Computed values

hexagonal BN, substitutional As on the N site by DD-RSH-CAM → closest arsenic–boron distance, charge state +2 1.93 Å, off-center displacement of As (charge state +2) 1.19 Å, closest arsenic–boron distance, charge state +1 1.91 Å, off-center displacement of As (charge state +1) 1.06 Å, closest arsenic–boron distance, charge state 0 1.90 Å, off-center displacement of As (charge state 0) 1.02 Å